* Rb₆ZnCl₈ (space group R3̄, No. 148): r2SCAN+rVV10 mean atomic volume 30.7 Å^3/atom